Calculated properties

theta-Al<sub>2</sub>O<sub>3</sub>, defect pair of a substitutional nitrogen impurity at the oxygen site and hydrogen in an interstitial position (N<sub>O</sub>–H<sub>i</sub>), ground-state structure at each charge state q / HSE06 (remark: the pair may not be bound; its two charges lie on unlike sites or axes; not checked against measurements) / transition level above the valence band top at a hydrostatic volume change of -1.5% (0/-2): 5.863 eV / transition level above the valence band top at a hydrostatic volume change of +1.5% (0/-2): 5.744 eV / transition level above the valence band top at -2% biaxial strain in the (001) plane (0/-2): 5.878 eV / transition level above the valence band top at +2% biaxial strain in the (001) plane (0/-2): 5.719 eV / transition level above the valence band top at -1% strain under uniaxial stress along [100] (0/-2): 5.815 eV / transition level above the valence band top at +1% strain under uniaxial stress along [100] (0/-2): 5.793 eV
a-GaZnO (Ga:Zn = 1:1), O atom (of a hydroxyl; neighbours Ga at 1.93 Å (which has 5 O), Zn at 2.02 Å (5 O), Zn at 2.14 Å (4 O); H at 0.983 Å; 0.98 Å from the defect) at interstitial H (charge +1; as a hydroxyl; nearest metals Zn at 2.3 Å, Ga at 2.6 Å, Ga at 2.6 Å, Zn at 2.6 Å and Zn at 2.7 Å), 1 eV line broadening, absolute energy scale set by the measured peak of ZnO / r2SCAN with half a core hole (remark: not checked against measurements; a learned potential made the glass) / peak cross-section of the O K-edge absorption (1st of 2 peaks): 0.92 Mb / peak cross-section of the O K-edge absorption (2nd of 2 peaks): 1.54 Mb
La<sub>2</sub>O<sub>3</sub> in P-3m1, no. 164, A-type, tensile strain applied along [2-1-10], all other stresses kept at zero / HSE06 on r2SCAN geometries (remark: past the first instability in r2SCAN; on a coarse k-mesh that may miss the band edges) / band gap (at r2SCAN's highest stress): 4.57 eV
gaseous TiCl3(SMe), name: trichloro(methanethiolato)titanium / G0W0@ωB97X-D3(BJ)//ωB97X-D3(BJ) (remark: not checked against measurements) / binding energy of occupied level 7 (counted from the highest, with levels of like energy grouped): 13.5 eV / binding energy of occupied level 8 (counted from the highest, with levels of like energy grouped): 13.7 eV / binding energy of occupied level 9 (counted from the highest, with levels of like energy grouped): 15.7 eV / binding energy of occupied level 10 (counted from the highest, with levels of like energy grouped): 20.6 eV / binding energy of occupied level 11 (counted from the highest, with levels of like energy grouped): 24.7 eV / binding energy of occupied level 12 (counted from the highest, with levels of like energy grouped): 24.8 eV
W on Ru's site in amorphous Ru50Ti50, mean over sites / RPBE on r2SCAN geometries (remark: not checked against measurements; a learned potential made the glass) / substitution energy (against bulk W and bulk Ru): 1.01 eV
reaction Ru(chd)(CO)3* → Ru(chd)(CO)2* + CO* on Al-terminated RuAl(100) precovered with 1.9 CH3CH(CH2)CH3 per nm², 1.61 nm² cell, chd: 1,3-cyclohexadiene / RPBE//rev-vdW-DF2 (remark: any barrier to entering the layer is left out; DFT didn't follow the whole path) / energy of the transition state relative to the gas-phase reactant: 1.19 eV
NH(a) → H(a) + N(a) dissociation step on the Si/Ti-terminated Ti<sub>5</sub>Si<sub>3</sub>(0001) facet / optB88-vdW//rev-vdW-DF2 (remark: not checked against measurements; the program warned about an electronic state; an adsorbed atom has sunk below the surface) / reaction energy (each species adsorbed separately): -2.83 eV
α-cristobalite SiO<sub>2</sub>(101) surface with 4.9 single silanol groups per nm², band of the bend of CH bonded to two C and Hf (mixed with the C-C stretch of CH bonded to two C and Hf; the highest in wavenumber of 5 such; 2 modes per cell) at the reacting site before the step O-Hf(C5H5)(OH)2* + H2O → O-Hf(OH)3* + CpH (earlier: HfCp(NMe2)3 binds at O-H and loses NMe2 as HNMe2, then H2O replaces the grafted group's NMe2 with OH, releasing HNMe2 (twice)), computational cell 1.6 nm² in area / r2SCAN+rVV10 (remark: not checked against measurements) / infrared intensity (per cell, field normal to the surface): 1.0 km/mol
4H-SiC, defect pair of carbon on the silicon site and a substitutional fluorine impurity at the carbon site (CSi–FC), Si on h and C on k, m = 0 μB at charge +3, m = 1 μB at charge +2, q = +3 in a metastable configuration / HSE06 (remark: such values missed their lab check) / emission width at 0 K (electron capture at charge +3): 0.39 eV
reaction Ru(acac)3* + O* → Ru(CH3C(O)CHC(CH2)O)(acac)2* + OH* on Ru(10-15) precovered with 5.9 O per nm², 1.69 nm² cell, acac: acetylacetonate / rev-vdW-DF2 (remark: this method missed its lab check on clean surfaces' barriers; the layer rearranges into a higher form than its reference, and a lower one may exist; the search may have missed a lower arrangement of the layer) / activation barrier from the separately adsorbed reactants: 1.06 eV
the gas-phase dissociation Y(NH2)(NEtMe)2⁻ → Y(NH2)(NEtMe) + NEtMe⁻ / ωB97M-V//ωB97X-D3(BJ) (remark: not checked against measurements) / dissociation energy at 0 K: 3.26 eV
2H-WS2 (P63/mmc) with I on 1% of the S sites (3.7×10²⁰ cm⁻³), bulk layered crystal, periodic array of neutral dopants, at the undoped r2SCAN+rVV10 lattice, no spin-orbit coupling / r2SCAN on r2SCAN+rVV10 geometries (remark: not checked against measurements; its carriers are neither clearly free nor bound) / band velocity relative to the undoped band's (corrected for the array's band folding, conduction band, at the level that one electron per dopant would reach): 0.82 / spectral weight kept by the unfolded band (conduction band, at the level that one electron per dopant would reach): 56 % / share of the band on I (conduction band, at the level that one electron per dopant would reach): 6.6 % / share of the band on the replaced atom before doping (conduction band, at the level that one electron per dopant would reach): 0.3 %
aqueous [Sb(C<sub>3</sub>H<sub>2</sub>O<sub>4</sub>)(OH)<sub>4</sub>]⁻ ion, octahedral, singlet, ligand bound by 2 carboxyl O; ligand, in any protonation state: malonate / B3LYP-D4/C-PCM with no outer waters / highest harmonic wavenumber: 3773 cm-1
amorphous In-Zn oxide (In:Zn = 1:5), Zn atom (bonded to 5 O; to 4 O without the defect; 2.57 Å from the defect) at an O vacancy holding two H (charge +2; as one H on metal and a hydroxyl; the missing O was bonded to 2 In and 2 Zn; nearest metals Zn at 1.9 Å, Zn at 1.9 Å, In at 2.6 Å, In at 2.9 Å and Zn at 3.3 Å) / HSE06 on r2SCAN geometries (remark: such values missed their lab check; a learned potential made the glass) / quadrupole coupling C_Q of ⁶⁷Zn: 17.6 MHz
interstitial H near SiO<sub>2</sub> on the (0001) and (000-1) faces of 4H-SiC, 3.1 Å into the amorphous SiO2 from interface 2, the C face, (000-1), of 4H-SiC against SiO2, bonded to 1 O at charge +1, bonded to 1 O at charge -1, Fermi level at the VBM of 4H-SiC, against H2 molecules / r2SCAN (remark: one site in one model; its rebonding leaves an atom further out short of a bond; the H stays a proton, with its electrons on the stack's own atoms; not checked against measurements) / formation energy (charge 0): -1.30 eV / formation energy (charge -1): 0.27 eV
amorphous-phase In<sub>2</sub>O<sub>3</sub>, In atom (bonded to 6 O; 3.56 Å from the defect) at an O vacancy (charge +2; the missing O was bonded to 3 In; nearest metals In at 2.3 Å, In at 2.3 Å, In at 2.6 Å, In at 3.0 Å and In at 3.5 Å) / LAK on r2SCAN geometries (remark: such values missed their lab check, which had only other elements; a learned potential made the glass; includes a lasting rearrangement of the glass) / quadrupole coupling C_Q of ¹¹⁵In: 177 MHz